formula & space group & functional & volume [Å³/atom] \\
\hline
AuZn$_2$ & C2/m, monoclinic & WC & 15.0 \\
In$_4$Ga$_2$As$_3$PSb$_2$ & P1, triclinic & r²SCAN+D3(BJ) & 27.6 \\
Cs2Sn2PSb & P3m1 & LDA & 35.1 \\
BaAuGe$_3$ & I4mm, tetragonal & LDA & 21.6 \\